First-principles data

[HSE06] Ba2P2Se6 (No. 14): theoretical energy band gap = 3.2 eV
[HSE06] ZrOTe (No. 129): theoretical energy band gap = 1.3 eV
[HSE06] Cu2SiO3 (No. 36): theoretical energy band gap = 2.9 eV
[G0W0 with spin-orbit coupling] Cd3BeSe4 (No. 215): theoretical energy band gap = 2.3 eV
[HSE06] Cu2GeTe3 (No. 9): theoretical energy band gap = 0.2 eV
[HSE06] Cd2Sb2O7 (No. 227): theoretical energy band gap = 2.3 eV
[HSE06] YTeF (No. 63): theoretical energy band gap = 2.1 eV
[HSE06] ordered CdSe0.5S0.5 (No. 156): theoretical energy band gap = 1.7 eV